Computed values

1. intermetallic LiMgCuSn (F-43m): LDA electronic DOS in a window of about ±0.2 eV centered on the Fermi energy 0.166 states/eV per atom, ⟨vF⟩ 8.335 10⁵ m/s, isotropic shear modulus μ (Hill approximation) 35.17 GPa, aggregate Young's modulus Y (VRH) 90.55 GPa, C11 92.13 GPa, C12 60.31 GPa
2. intermetallic MgY2Ag (P4mm): PET-OMat-S (machine-learned potential) lowest zone-center optical phonon frequency (negative if imaginary) 90.21 cm^-1
3. SrIr2O6 (P-31m), +3.6% shear strain between [11-20] and [1-100]: BLYP magnetization M 0.07 μB/atom
4. SrBe2PAs (I4mm): HSE06 theoretical min. direct gap 1.410 eV
5. LaCoAl5 (P4/mmm): optB88-vdW lowest zone-center optical phonon frequency (negative if imaginary) 94.70 cm^-1
6. intermetallic YCu4Al (F-43m): MS-B86bl ΔHf -0.30 eV per atom
7. WHfMoO6 (tungsten hafnium molybdenum oxide) (P312): r2SCAN ΔHf -2.48 eV per atom
8. CsRbH2Se2 (Pm): HSE06 theoretical electronic band gap 3.64 eV
9. CaCu2As2 (P-3m1): PBEsol lowest zone-center optical phonon frequency (negative if imaginary) 48.14 cm^-1
10. Cd5OS4 (I-4m2): SevenNet-l3i5 (machine-learned potential) lowest zone-center optical phonon frequency (negative if imaginary) 36.36 cm^-1
11. Ag2AlGaS4 (silver aluminum gallium sulfide) (I-4): PET-OMAD-S (machine-learned potential) bulk modulus K 70 GPa
12. Ba2Hf3S8 (barium hafnium sulfide) (C2/m): LDA (remark: doubtful) reciprocal of the direction-averaged inverse hole effective mass 1.314 m_0
13. Sc4InGaN6 (scandium indium gallium nitride) (P2/m): LMBJ reciprocal of the direction-averaged inverse hole effective mass 0.481 m_0
14. Ag2ZnSiTe4 (I-42m): r2SCAN lowest zone-center optical phonon frequency (negative if imaginary) 36.37 cm^-1
15. intermetallic FePd2Cu (P4/mmm), [001] axis strained by +1.5%, remaining dimensions unchanged: r2SCAN magnetization M 0.94 μB/atom
16. Rb2LaBiTe4 (P2/m): BLYP theoretical electronic band gap 1.34 eV